| compound | space group | case | functional | remark | ΔH<sub>f</sub> [eV/atom] | experiment |
|---|---|---|---|---|---|---|
| rhombohedral KNa<sub>4</sub>AuSb<sub>2</sub> | R-3m | - | r2SCAN meta-GGA | doubtful: it includes the strain energy of another functional's geometry | -0.57 | - |
| CaSiN2 | P-6m2 | - | optB88-vdW | doubtful: it includes the strain energy of another functional's geometry | 0.60 | - |
| orthorhombic GeTeO<sub>4</sub> | Cmmm | - | SevenNet-l3i5 (machine-learned potential) | - | -1.13 | - |
| hexagonal CoCuGa<sub>6</sub> | P-6m2 | - | DFT (PBE) | doubtful: it includes the strain energy of another functional's geometry | 0.04 | - |
| tetragonal Rb<sub>5</sub>PBr<sub>2</sub> | P4/mmm | - | PBEsol+D3(BJ) | doubtful: it includes the strain energy of another functional's geometry | -0.94 | - |
| CTi3O8 | R3m | - | r2SCAN meta-GGA | doubtful: it includes the strain energy of another functional's geometry | -2.57 | - |
| K5Sr2As3 | I4/mmm | - | PBE+D3(BJ) | doubtful: it includes the strain energy of another functional's geometry | -0.60 | - |
| monoclinic CdZn<sub>5</sub>O<sub>6</sub> | Cm | - | DFT-LDA | - | -1.61 | - |
| trigonal InAl<sub>4</sub>BN<sub>6</sub> | P3m1 | - | DFT (PBEsol) | doubtful: it includes the strain energy of another functional's geometry | -0.98 | - |
| rhombohedral MgAl<sub>2</sub>HfO<sub>6</sub> | R32 | - | MACE-MPA-0+D3(BJ) (machine-learned potential) | - | -3.21 | - |
| rhombohedral GeSi<sub>6</sub>C<sub>7</sub> | R3m | - | optB88-vdW | - | 0.69 | - |
| rhombohedral ordered Hf<sub>0.4</sub>Zr<sub>0.6</sub>O<sub>2</sub> | R-3m | - | DFT (PBEsol) | doubtful: it includes the strain energy of another functional's geometry | -3.54 | - |
| tetragonal NaAgO | I4/mmm | I-4m2 starting geometry | LAK | doubtful: it includes the strain energy of another functional's geometry | -1.03 | - |
| cinnabar-type CdTe | - | - | PET-OMat-S (machine-learned potential) | - | -0.36 | CdTe (zincblende, F-43m): formation enthalpy = -100.5 kJ/mol, or -0.5208 eV/atom (298.15 K) |
| rhombohedral Li<sub>4</sub>Au<sub>2</sub>PbSn | R3m | - | MACE-MPA-0 (machine-learned potential) | - | -0.47 | - |
| orthorhombic CaEuZn<sub>3</sub>Ge<sub>6</sub> | Cmcm | - | PBE+U | - | -0.30 | - |